First-principles data

Q: What does r²SCAN give for monoclinic TaBiBa2O6 (uniaxial [001] strain of +1%)?
A: The static dielectric constant κ is 120.

Task: estimate the rMS-RPBEl result for Mg2Ag2Sr3P4 (#164).
Answer: effective mass of electrons 0.45 m₀